DFT results

Within SevenNet-0 (machine-learned potential), rhombohedral In3Se [R-3m, #166] (remark: doubtful) is found to have a ΔE relative to Imm2 of 33.49 meV atom⁻¹.